Calculated properties

At the r²SCAN+rVV10 level, CrLiGe₂O₆ pyroxene shows an enthalpy of formation of -2.11 eV/atom.